DFT results

## Zn3InAlO6 (space group R3m, No. 160)
LAK results
volume: 11.8 Å³ per atom